First-principles data

TiIrO4 (Pmn21) | OFR2 | density of states within about 0.4 eV of the Fermi level 0.320 states/eV per atom
monoclinic WAs₂ (C2/m), substitutional Br impurity at the As site (6-fold site), x_Br = 4.17% | r²SCAN | lattice constant a 9.159 Å | lattice constant b 3.381 Å | lattice constant c 7.649 Å | mean distance from the doped site to its 6 nearest neighbours 2.745 Å | change in volume per atom 1.390 %